Calculated properties

## CoNi5 [P4/mmm]
LDA results
remark: doubtful: it includes the strain energy of another functional's geometry
formation enthalpy: 0.02 eV per atom

## Mg2Si2P3Bi [C2]
r2SCAN results
formation enthalpy: -0.32 eV per atom

## NbInO2 [R-3m]
RPA@r2SCAN results
formation enthalpy: -1.78 eV per atom

## SrGe2Te3 [P-3m1]
PBEsol results
formation enthalpy: -0.56 eV per atom